Computed values

With r2SCAN, we obtain for βII-Li3VO4 a volumetric mass density of 2.69 g/cm3, a decomposition energy (negative if stable) of -154 meV per atom and a cohesive energy per atom of 5.15 eV per atom.